According to r²SCAN, Re2CrTi (space group Fm-3m) has a width of the hyperbolic range of photon energy of 0.00 eV, a chroma C* of 4, a lightness L* of 83, a redness a* of -2, a yellowness b* of 4 and a least plasma energy over polarisations of 3.53 eV.
At the r²SCAN level, RhTe (space group P4/nmm) shows a width of the hyperbolic range of photon energy of 0.00 eV, a chroma C* of 3, a lightness L* of 75, a redness a* of 3, a yellowness b* of 1 and a least plasma energy over polarisations of 3.11 eV.
According to r2SCAN+rVV10, ZrN (space group P6_3/mmc) has a width of the hyperbolic range of photon energy of 0.27 eV, a chroma C* of 10, a lightness L* of 64, a redness a* of 9, a yellowness b* of 4 and a least plasma energy over polarisations of 3.51 eV.
At the r2SCAN+rVV10 level, SnInS2 (space group P4/mmm) shows a width of the hyperbolic range of photon energy of 0.00 eV, a chroma C* of 2, a lightness L* of 70, a redness a* of -2, a yellowness b* of -1 and a least plasma energy over polarisations of 4.06 eV.
At the r²SCAN level, NbSiSe (space group P4/nmm) shows a width of the hyperbolic range of photon energy of 0.24 eV, a chroma C* of 7, a lightness L* of 69, a redness a* of 3, a yellowness b* of -6 and a least plasma energy over polarisations of 1.31 eV.
According to r²SCAN, NaLi3Cu2Sn2 (space group P3m1) has a width of the hyperbolic range of photon energy of 0.64 eV, a chroma C* of 3, a lightness L* of 74, a redness a* of -3, a yellowness b* of 0.0 and a least plasma energy over polarisations of 1.64 eV.
According to r²SCAN, Dy3NiGe2 (space group Pnma) has a width of the hyperbolic range of photon energy of 0.00 eV, a chroma C* of 4, a lightness L* of 74, a redness a* of 0.00, a yellowness b* of 4 and a least plasma energy over polarisations of 1.21 eV.
According to r²SCAN, Ni4ZnO6 (space group Cmcm) has a width of the hyperbolic range of photon energy of 0.00 eV, a chroma C* of 7, a lightness L* of 61, a redness a* of -4, a yellowness b* of -5 and a share of sunlight that a flat surface absorbs of 67 %.
According to r2SCAN+rVV10, MgSc4Te4Se (space group R3m) has a width of the hyperbolic range of photon energy of 0.00 eV, a chroma C* of 4, a lightness L* of 53, a redness a* of -2, a yellowness b* of -4 and a least plasma energy over polarisations of 1.99 eV.
According to r²SCAN, Al29Ag7Ta4 (space group P4/mmm) has a width of the hyperbolic range of photon energy of 0.00 eV, a chroma C* of 4, a lightness L* of 88, a redness a* of 0.00, a yellowness b* of 4 and a least plasma energy over polarisations of 3.19 eV.
At the r²SCAN level, Mo2O3N (space group P2_1) shows a width of the hyperbolic range of photon energy of 0.00 eV, a chroma C* of 7, a lightness L* of 62, a redness a* of -6, a yellowness b* of 3 and a least plasma energy over polarisations of 2.47 eV.
According to r²SCAN, LiGa2 (space group R-3m) has a width of the hyperbolic range of photon energy of 0.00 eV, a chroma C* of 3, a lightness L* of 80, a redness a* of 2, a yellowness b* of -2 and a least plasma energy over polarisations of 5.14 eV.
At the r²SCAN level, Ca2GeSi (space group Amm2) shows a width of the hyperbolic range of photon energy of 0.03 eV, a chroma C* of 6, a lightness L* of 70, a redness a* of -5, a yellowness b* of -4 and a least plasma energy over polarisations of 1.98 eV.
According to r²SCAN, MgNiSn (space group F-43m) has a width of the hyperbolic range of photon energy of 0.00 eV, a chroma C* of 13, a lightness L* of 77, a redness a* of 4, a yellowness b* of 12 and a least plasma energy over polarisations of 7.09 eV.
At the r²SCAN level, 1T-TaSe2 (space group P-3m1) shows a width of the hyperbolic range of photon energy of 0.43 eV, a chroma C* of 24, a lightness L* of 68, a redness a* of 7, a yellowness b* of 23 and a least plasma energy over polarisations of 2.84 eV.
At the r²SCAN level, Ta2CS2 (space group P-3m1) shows a width of the hyperbolic range of photon energy of 0.81 eV, a chroma C* of 16, a lightness L* of 75, a redness a* of 9, a yellowness b* of 13 and a least plasma energy over polarisations of 0.92 eV.